Calculated properties

r²SCAN+rVV10 predicts that Hf<sub>2</sub>TaWSi<sub>2</sub> (space group Pmn2<sub>1</sub>) (2/2 SL) has a D(E) averaged from about 0.4 eV below to about 0.4 eV above E<sub>F</sub> of 0.237 states/eV per atom.